DFT results

Q: What does DFT (r2SCAN) give for RhBaH₃ [C222₁]?
A: The calculated band gap is 0.98 eV.